Al7BN8 (Cm), interstitial O, an ordered alloy
functional: r²SCAN
remark: the spin is unsure; a lower state may be missing; the guest may have taken a host atom's site
number of unpaired electrons (q = +1): 1
number of unpaired electrons (q = 0): 0.0
m_loc(O), q = +1, PAW-sphere projection: 0.01 μB

Pb2ZrTiO6 (R3m), Zn on the Pb site (ZnPb), substitutional site 3a, coordination number 9 with O ligands, mean bond length at the site 2.77 Å
functional: r²SCAN
remark: a lower state may be missing
number of unpaired electrons (q = +2): 0.0

tungstenite (WS2) (P63/mmc), I on the S site (IS)
functional: r²SCAN+rVV10
remark: the spin is unsure
number of unpaired electrons (q = +1): 0.0
number of unpaired electrons (q = 0): 1
m_loc(I), q = 0, PAW-sphere projection: 0.07 μB

YAG (Y3Al5O12) (Ia-3d), C interstitial (C_i)
functional: r²SCAN
remark: the spin is unsure; a lower state may be missing
number of unpaired electrons (q = +4): 0.0
number of unpaired electrons (q = +2): 0.0
number of unpaired electrons (q = +1): 1
number of unpaired electrons (q = -1): 1
number of unpaired electrons (q = -2): 0.0
m_loc(C), q = +1, PAW-sphere projection: 0.39 μB